DFT results

Sc<sub>5</sub>Pd<sub>4</sub>In [P4/mmm, tetragonal]
functional: DFT (r2SCAN)
modulus of rigidity (G): 39.1 GPa
Young's modulus E: 104 GPa
Poisson ratio: 0.34
mass density: 6.77 g/cm^3
bulk modulus: 106 GPa
A<sub>U</sub>: 0.30

K<sub>2</sub>PdTeSe [Imm2, orthorhombic]
functional: hybrid DFT (HSE06)
calculated bandgap: 1.3 eV

FeHf<sub>4</sub>S<sub>8</sub> [C2/m, monoclinic]
functional: hybrid DFT (HSE06)
calculated bandgap: 0.0 eV

BiScO<sub>3</sub> (bismuth scandate) [R3m, rhombohedral]
functional: DFT (r2SCAN)
energy separation between the two highest valence bands: 0.58 eV

CaLaCrTiO6 [Pc]
functional: r2SCAN+U
average QTAIM atomic volume of Ca: 11.6 Å3
average QTAIM atomic volume of La: 17.0 Å3
average QTAIM atomic volume of Cr: 7.4 Å3
average QTAIM atomic volume of Ti: 6.6 Å3
average QTAIM atomic volume of O: 12.1 Å3

full-Heusler Fe2TiGe [Fm-3m]
functional: hybrid DFT (HSE06)
calculated direct band gap: 1.79 eV
calculated E<sub>gap</sub> with SO coupling: 1.75 eV

Au<sub>12</sub>In<sub>3</sub>Ga [P4/mmm, tetragonal]
functional: DFT (r2SCAN)
ΔE<sub>f</sub>: -0.1 eV/atom

FePd3Au2 [Cmmm]
functional: DFT (r2SCAN)
volume dependence of the magnetic moment, ∂ln m/∂ln V: 0.14
bulk modulus: 167 GPa

CePt<sub>2</sub>Al<sub>2</sub> [P4/nmm, tetragonal]
functional: DFT (r2SCAN)
ħω_p: 3.64 eV
rms band velocity at the Fermi level: 3.56 ×10⁵ m/s
product of resistivity and mean free path: 14.5 ×10⁻¹⁶ Ω m²
smallest intraband plasma frequency: 2.14 eV
maximum Drude plasma frequency: 4.20 eV
best-axis ρλ: 11.2 ×10⁻¹⁶ Ω m²

HgVS<sub>2</sub> [Pmc2<sub>1</sub>, orthorhombic]
functional: hybrid DFT (HSE06)
calculated bandgap: 0.0 eV

Ni<sub>6</sub>InBi [P4/mmm, tetragonal]
functional: DFT (r2SCAN)
net spin magnetic moment including spin–orbit interaction: 0.27 μB per formula unit

Cs<sub>2</sub>NpV<sub>3</sub>F<sub>12</sub> [C2/m, monoclinic]
functional: r2SCAN+U
net spin moment: 0.7 μB per atom

Pa<sub>2</sub>NpO<sub>6</sub> [P-3m1, trigonal]
functional: r2SCAN+U
average QTAIM atomic volume of Pa: 15.7 Å3
average QTAIM atomic volume of Np: 17.6 Å3
average QTAIM atomic volume of O: 12.5 Å3

Cs2NiWS4 [Fddd]
functional: r2SCAN+rVV10
V/N: 28 Å3/atom

BiAlO<sub>3</sub> [I4/mcm, tetragonal]
functional: r2SCAN shifted to the HSE06 gap
long-wavelength index of refraction: 2.48
electronic dielectric constant: 6.17
real refractive index (589 nm): 2.62
zero-frequency electronic birefringence Δn(0): 0.016
Δn at 589 nm: 0.018
direct absorption edge (α = 1 μm⁻¹): 2.71 eV

CuWO4 [P-1]
functional: DFT (r2SCAN)
Pugh ratio (K/G): 2.10
longitudinal speed of sound: 4.40 km s⁻¹
shear-wave speed c<sub>s</sub>: 2.38 km s⁻¹
average speed of sound: 2.65 km s⁻¹
Debye temperature (Θ<sub>D</sub>): 343 K
κ<sub>min</sub>: 0.96 W/mK